Calculated properties

hexagonal ruthenium (Ru) [P63/mmc, #194], decohesion at a (0001) layer of lithium atoms substituting for ruthenium, 3.95 Li per nm² or 1 per 4 primitive cells of the plane, neutral cell, cut between atomic planes 2.13 Å apart
functional: DFT (r2SCAN)
remark: this method missed its lab check
change in relaxed cleavage energy per lithium atom (energy of segregation from the crystal to the cleaved surface, negative means embrittlement): -1.30 eV
relative change in relaxed work of separation with respect to the pure crystal: -14.4 %

hexagonal cobalt (Co) [P63/mmc, #194], decohesion at a (0001) layer of lithium atoms substituting for cobalt, 4.78 Li per nm² or 1 per 4 primitive cells of the plane, neutral cell, cut between atomic planes 1.98 Å apart
functional: DFT (PBEsol)
remark: this method missed its lab check
change in relaxed cleavage energy per lithium atom (energy of segregation from the crystal to the cleaved surface, negative means embrittlement): -0.91 eV
relative change in relaxed work of separation with respect to the pure crystal: -13.7 %